{"formula": "amorphous InGaZnO4", "case": "Zn atom (bonded to 4 O; 3.00 Å from the defect) at an O vacancy holding one H (charge +1; as H on metal; the missing O was bonded to 3 In; nearest metals In at 2.0 Å, In at 2.1 Å, In at 2.3 Å, Zn at 3.1 Å and In at 3.1 Å)", "xc": "r2SCAN", "remark": "not checked against measurements; a learned potential made the glass; without the cell's charged background, about 0.2 eV higher per unit of positive charge; with the core hole its sign may differ", "ΔEB(Zn 1s, initial state) with respect to the pristine-film Zn average [eV]": 0.22, "Zn 1s binding energy shift without final-state effects, relative to the same atom in the absence of the defect [eV]": 0.14}